Formula; Case; Method; Remark; Result
Ru(acac)2 adsorbed on Al-terminated RuAl(100) precovered with 7.4 Al per nm²; 1.61 nm² cell, acac: acetylacetonate; rev-vdW-DF2; this method missed its lab check on clean surfaces; formation energy (reference phases: Ru(s), CH₄(g), H₂O(g), H₂(g)) 6.40 eV
As substituting for Si at the coincidence interface of tetragonal MoSi2(110) with Ru(0001); substituting on the most open Si site, one solute atom per 1.24 nm², matched at 7:19 surface cells, rotated by 4.2°, Ru strained by 1.6% and 1.3%; r²SCAN; "not checked against measurements; an idealized interface, with no sites tried inside the Ru"; segregation energy relative to a substitutional site in bulk MoSi₂ (negative = favorable segregation) -0.18 eV